r²SCAN run on monoclinic WO₃ [P2₁/c], point defect V_O⁰ (site 6 of 6), 32-atom simulation cell, W-rich chemical potentials finished: energy of formation = 1.9 eV
PET-MAD-S 1.6 (machine-learned potential) run on ZnSiN₂ [P3m1] finished: formation energy from the elements = -0.7 eV/atom
LDA run on ScSbSe₂Te [R3m] (remark: doubtful: it includes the strain energy of another functional's geometry) finished: formation energy from the elements = -0.9 eV/atom
GGA-PBE run on WTi₃O₈ [Cmmm], point defect V_Ti⁰ (site 1 of 2), 24 atoms/cell (remark: doubtful) finished: density of states within about 0.4 eV of the Fermi energy = 0.000 states/eV per atom
LAK run on CoPd₃Si₈ [Pmmm] (remark: doubtful: it includes the strain energy of another functional's geometry) finished: formation energy from the elements = 0.0 eV/atom
GGA-PBE run on ordered GaP₀.₂As₀.₈ [R3m], (112̄0) surface, thickness t = 6.0 Å finished: surface energy per unit area = 0.6 J m-2
GGA-PBEsol run on B2 CoAl, (110) surface, thickness t = 12.0 Å finished: surface energy per unit area = 2.4 J m-2
HSE06@PBE run on Bi₂Te₂Se [R3̄m], 2D form, 3-layer slab finished: calculated direct gap E_g,dir = 0.609 eV [experiment: Bi2Te2Se (R-3m): band gap 0.3 eV (n-type)]
MACE-MPA-0 (machine-learned potential) run on V₂MnCo [P4/mmm] finished: lowest zone-center optical phonon frequency (negative if imaginary) = 141.9 cm⁻¹
PBE+D3(BJ) run on ordered YCI₀.₅Br₀.₅ [Cm], 2D form, 2-layer slab (remark: doubtful) finished: work function φ = 4.5 eV
r²SCAN run on VSe₂ [P3̄m1], 2D form, 4-layer slab (remark: not the ground state) finished: density of states within about 0.2 eV of the Fermi energy = 0.422 states/eV per atom, spin polarisation of the electronic states near the Fermi level = 46.25 %, maximum site-projected spin moment = 1.153 μ_B
GGA-PBEsol run on FeSe [P6₃/mmc] finished: density of states within about 0.4 eV of the Fermi energy = 1.050 states/eV per atom, spin polarisation of the electronic states near the Fermi level = -31.49 %, maximum site-projected spin moment = 1.782 μ_B
rev-vdW-DF2 run on TaS2 [R-3m], sheet, 4 layers finished: calculated band gap = 0.0 eV
LDA run on ordered TiSi₀.₅Ge₁.₅ [C2], (100) surface, thickness t = 8.7 Å finished: surface energy per unit area = 1.7 J m-2
LDA run on HfSSe [P3m1], 2D form, 4-layer slab finished: calculated direct gap E_g,dir = 1.528 eV
GGA-PBEsol run on ordered In₀.₅Al₀.₅P₀.₅As₀.₅ [R3m], (112̄0) surface, thickness t = 6.2 Å finished: electron affinity (EA) = 4.8 eV